Calculated properties

Calculations on InScBN3 [Cm] with GGA-PBEsol yield a V/N of 11.3 Å^3/atom.